HSE06 predicts that F3N [Fd-3, cubic] has a theoretical minimum direct band gap of 9.04 eV.
r²SCAN predicts that F6KTi2 [Fm-3m, cubic] has a D_calc of 3.10 g/cm3, an energy above the convex hull of competing phases of 44 meV atom⁻¹ and a density of states at the Fermi level of 0.88 per eV per atom.
r²SCAN gives BiCs2LiO3 [Pnma, orthorhombic] an aa component of the lattice thermal conductivity tensor at 300 K (BTE with r2SCAN force constants) of 0.33 W m⁻¹ K⁻¹, a b-axis lattice thermal conductivity at 300 K from the Boltzmann transport equation with r2SCAN of 1.09 W m⁻¹ K⁻¹, a κph ∥ c (300 K, BTE, r2SCAN) of 0.52 W m⁻¹ K⁻¹, a Λ at κ_cum/κL = 0.5 (r2SCAN phonon BTE, 300 K) of 5.9 nm, a κL (avg., isotopically pure, 300 K, r2SCAN-BTE) of 0.65 W m⁻¹ K⁻¹ and a 4ph scattering rate Γ_4ph normalised by the total rate for heat-carrying modes at 300 K (BTE with r2SCAN force constants) of 19.0 %.
r²SCAN predicts that Hf2LiP6Ta3 (11-24) [P6_3/mcm, hexagonal] has a work function of 4.23 eV.